## the gas-phase dissociative ionization e⁻ + SiH2Et2 → SiH2Et + C2H5⁺ + 2 e⁻
PBE0-D3(BJ)//ωB97X-D3(BJ) results
remark: not checked against measurements
thermochemical threshold energy at 0 K: 11.63 eV

## bare Cu(111) versus α-cristobalite SiO2(101) with 4.9 NH2 per nm², initial uptake of HfCl4 with no inhibitor, gas-phase precursor at a pressure of 10 Pa
transition-state theory on rev-vdW-DF2//r²SCAN+rVV10 (no better than guessing on published processes) results
remark: this method missed its lab check on sticking probabilities; first steps on ideal surfaces, not a film's selectivity; the limits are for a further step that takes 1 s or no time; the slab has a lower form; this approach missed its lab check on selectivity; uptake on aminated cristobalite may be too high
lower limit of log10 of the uptake rate on Cu(111) over that on aminated cristobalite (150 °C): -8.8
lower limit of log10 of the uptake rate on Cu(111) over that on aminated cristobalite (250 °C): -7.1
lower limit of log10 of the uptake rate on Cu(111) over that on aminated cristobalite (350 °C): -7.6
upper limit of log10 of the uptake rate on Cu(111) over that on aminated cristobalite (150 °C): 2.4
upper limit of log10 of the uptake rate on Cu(111) over that on aminated cristobalite (250 °C): 3
upper limit of log10 of the uptake rate on Cu(111) over that on aminated cristobalite (350 °C): 3.4

## monoclinic hafnium oxide, Cr at the Hf position, ground-state configuration in each charge state
HSE results
remark: the supercell may bias an open shell's anisotropy; not checked against measurements
transition level above the valence band top at a hydrostatic volume change of -1.5% (-1/-2): 4.674 eV
transition level above the valence band top at a hydrostatic volume change of +1.5% (-1/-2): 4.421 eV
transition level above the valence band top at -2% biaxial strain in the (001) plane (-1/-2): 5.061 eV
transition level above the valence band top at +2% biaxial strain in the (001) plane (-1/-2): 4.117 eV
transition level above the valence band top at -1% strain under uniaxial stress along [100] (-1/-2): 4.608 eV
transition level above the valence band top at +1% strain under uniaxial stress along [100] (-1/-2): 4.483 eV

## Mo₃Si (amorphous), prepared by the melt-quenching technique
GGA-PBEsol results
remark: not fully relaxed; a learned potential made the glass
density of states at the Fermi level: 0.72 states/(eV atom)
energy above the Pm-3n crystal: 0.354 eV/atom

## a stack of Si3N4 on the polar faces of Al0.25Ga0.75N, interface 2, the N face, (000-1), of Al0.25Ga0.75N against Si3N4
HSE results
remark: one small model of the interface; this method missed its lab check
valence band offset (VBM of Al0.25Ga0.75N less that of amorphous Si3N4): -0.50 eV
conduction band offset (CBM of amorphous Si3N4 less that of Al0.25Ga0.75N): 1.22 eV

## the aqueous cleavage of the Si-O bond of Si(OH)3-OB(OH)3⁻ (a cluster model of borosilicate glass) by H3PO4, 3 further explicit waters, etchant at 1 mol/L, associative path
PBE0-D3(BJ)/SMD//B3LYP-D4 results
remark: this method missed its lab check
Gibbs energy of the product complex relative to the separated reactants (25 °C): -16.6 kJ/mol

## cubic lithium fluoride (Fm3̄m, cubic), (110) surface, F atom 1.36 Å beneath the outermost atom of a relaxed 1×1 slab, Li–F-terminated on both sides, thickness 15.5 Å, interlayer spacing 1.41 Å at the cleavage plane
r²SCAN results
outward displacement from the bulk site: 0.02 Å
lateral displacement from the bulk site: 0.00 Å
Bader charge: -0.91 e
shortest F-Li distance: 1.88 Å

## (100)-oriented Si (2×1 reconstruction, starting termination of one H per dimer atom, subsequent HF uptake of 0.8 nm⁻²), recoil ejection of SiHF from the surface, center-of-mass impulse on SiHF along the outward normal, with its Si atom 1.34 Å below the highest atom and 2 Si-Si bonds to the substrate, cell area 1.18 nm², T = 0 K
r²SCAN results
remark: Bader's method divides the host's own bonds unreliably
Bader charge of the kicked Si (before the kick): 1.34 e
mean Bader charge of the Si bonded to it (before the kick): 0.03 e

## pristine TiN(100), reaction [C4H10O3Si]H* + MoO2Cl2 → [C4H10O3Si]MoOCl2(OH)* at a full inhibitor layer of butyltrihydroxysilane (bound by Si(nBu)(OH)3 → SiC4H11O3* + ½ H2; 5.6 per nm²), less one molecule per cell,, 1.78 nm² of surface per supercell
optB88-vdW//r²SCAN+rVV10 results
remark: not checked against measurements; the top may be a constrained point on the way into the layer
transition-state energy (relative to the separated reactants): -0.42 eV

## Pb_S defect in a free-standing 2H-WS₂ monolayer
dielectric-dependent range-separated hybrid r²SCAN results
most stable charge with Fermi level in mid gap: 0.00 e
highest stable charge: 1 e
lowest stable charge: -1 e

## the reaction Ru(C2H5)Cp(CO)2* → RuCp(CO)2* + C2H5* on Ru(10-11)
harmonic transition-state theory on optB88-vdW//rev-vdW-DF2 results
remark: the same calculation in rev-vdW-DF2 missed its lab check on barriers; further bonds break past the saddle
log10 of the forward rate constant in s⁻¹ (200 °C): 7.1
log10 of the forward rate constant in s⁻¹ (300 °C): 8.3
log10 of the forward rate constant in s⁻¹ (400 °C): 9.1
log10 of the backward rate constant in s⁻¹ (300 °C, per site at unit coverages): -4.4
log10 of the reaction probability per collision from the gas (300 °C): 0.0

## peroxide defect formed by hole self-trapping (charge state +2) in amorphous In-Ga-Zn-O (In:Ga:Zn = 2:1:1), localized within a few Å of an O site at the valence band maximum, originally coordinated by one Ga (1.88 Å) and two Zn (1.88, 1.91 Å)
HSE06 (relaxed in HSE06) results
remark: a learned potential made the glass; not checked against measurements, and a related check on crystals missed; one site in one model
effective correlation energy U: -0.45 eV